With RPBE on r²SCAN geometries, we obtain for bismuth incorporated on the molybdenum sublattice in MoSi2 (molybdenum disilicide) [I4/mmm] (chemical-potential range limited by precipitation of the pure elements or by vacancies forming spontaneously, without other compounds as competing phases) (remark: not checked against measurements; may not be converged with the cell's size) a Bi impurity formation energy in the Mo-rich limit, referenced to bulk Bi of 7.67 eV and a Bi impurity formation energy in the Si-rich limit, referenced to bulk Bi of 6.29 eV.
Calculations on the transition state of the gas-phase oxidative addition Ir(hfac)(CO) + H2O → IrH(hfac)(OH)(CO) (singlet path; hfac: hexafluoroacetylacetonate) with ωB97X-D3(BJ) yield an unsigned imaginary frequency νi of 1157 cm^-1 and a sum of Hirshfeld atomic charges Σq over the fragment from reactant 1 of 0.04 e.
With r²SCAN, we obtain for H interstitial in 3:1:2 (In:W:Zn) amorphous In-W-Zn oxide (hydroxyl O bridging Zn at 2.04 Å, W at 2.31 Å and In at 2.42 Å, 1.74 Å between H and the next-closest O, defect in the +1 state) (remark: a learned potential made the glass; this method's wavenumbers just missed their lab check) a harmonic wavenumber of the O–H stretching mode of 3470 cm^-1, a R_O-H of 0.975 Å and a net atomic charge of H from Bader analysis of 0.57 e.
With ωB97M-V//r²SCAN+rVV10, we obtain for F2 adsorbed on GaN(0001), with NH2 on three in four of the top Ga atoms and NH3 on the rest (coverage 0.95 per nm², intact) (remark: not checked against measurements; the slab has an unscreened polarization field; at best metastable, as a reacted form is lower in r2SCAN+rVV10) an adsorption energy (negative if bound) of 0.00 eV.
Calculations on CF2 adsorbed on α-quartz SiO2(10-10) with 7.6 vicinal silanols per nm² (coverage 0.76 per nm², reacted: CHOF2 (with OH from the surface, on Si)) with ωB97M-V//r²SCAN+rVV10 (remark: the same calculation in r2SCAN+rVV10 missed its lab check; other products may be lower) yield an E_ads for reactive adsorption from the gas phase (negative if exothermic) of -1.00 eV.
With collision-limit rate theory on ωB97M-V//ωB97X-D3(BJ), we obtain for Zr(CH3)F3 + Al(CH3)3 → Zr(CH3)2F2 + Al(CH3)2F (gas-phase ligand exchange) (remark: not checked against measurements; no saddle was found, and the real rate may be far lower; the pair may be trapped as a complex) a log10 of an upper limit on the rate constant (cm³ molecule⁻¹ s⁻¹) at 100 °C in the high-pressure limit of -12.1, a log10 of an upper limit on the rate constant (cm³ molecule⁻¹ s⁻¹) at 200 °C in the high-pressure limit of -11.3, a log10 of an upper limit on the rate constant (cm³ molecule⁻¹ s⁻¹) at 300 °C in the high-pressure limit of -10.7 and a log10 of an upper limit on the rate constant (cm³ molecule⁻¹ s⁻¹) at 400 °C in the high-pressure limit of -10.4.
Calculations on O2 adsorbed on Rh(211) with an Cl precoverage of 5.6 nm⁻² (periodic surface cell of 1.07 square nanometres) with RPBE//rev-vdW-DF2 (remark: the same calculation in rev-vdW-DF2 missed its lab check on clean surfaces; an adsorbed state may be short-lived) yield an adsorption energy E_ads (negative = bound) of -0.10 eV.
With HSE06//r²SCAN+rVV10, we obtain for the reaction HCl(g) → HCl(surface, split or whole) on H-passivated Ge(111) slab, one H per top Ge atom, with 1.6 HCl per square nanometre adsorbed on it (in-plane supercell area: 1.25 nm2) (remark: r2SCAN+rVV10 missed its lab check on metals; a rebuilt layer, which a real surface needn't reach) a mean differential reaction energy over the range from zero to this coverage of 0.03 eV and an average ΔE of reaction over the coverage range from 0.8 per nm² to the present coverage of -0.14 eV.
With DD-r²SCAN, we obtain for an aluminum-vacancy complex in diamond cubic silicon (lowest-energy structure taken separately for each charge) (remark: the spin is unsure) a lowest principal value of the force dipole tensor at defect charge q = -1, Fermi level at the top of the valence band (positive when it dilates the crystal) of -23.9 eV, an intermediate principal component of the defect elastic dipole in charge state -1, Fermi energy at the valence-band maximum, positive for a defect that expands the host of -6.5 eV and a largest principal value of the elastic dipole tensor in charge state -1 with the Fermi level at the VBM (positive for lattice expansion) of -6.5 eV.
Calculations on nickel incorporated on the zirconium sublattice in monoclinic zirconia (total spin moment of 1 μB in the +1 charge state and 2 μB in the 0 charge state) with HSE06 (remark: the same atoms are lower as another defect; the host also self-traps holes; such energies were too low in their lab check) yield a vertical photoionization energy for hole emission from charge state +1 of 1.92 eV.
Calculations on Sn on Ga's site near the interface of amorphous SiO2 on amorphous InGaZnO4 (model 2) (2.5 Å into the amorphous InGaZnO4 from interface 1, at a site bonded to 4 O) with HSE06 (remark: one site in one model; shallow levels aren't counted; includes a wider rearrangement of the stack) yield a stable defect charge from VBM to CBM of amorphous InGaZnO4 of 1 e.
Calculations on an ordered monolayer of the alcohol C10H5F17O (R-OH → RO* + H*, R = 1H,1H,2H,2H-perfluorodecyl, H* on a surface anion) on bare α-Al2O3(1-102) (2.74 molecules per nm², 2 per cell) with optB88-vdW on rev-vdW-DF2 geometries (remark: this kind of calculation missed its lab check; such changes were mostly too negative) yield a work function change upon coating (vacuum level shift, no band bending) of 0.29 eV.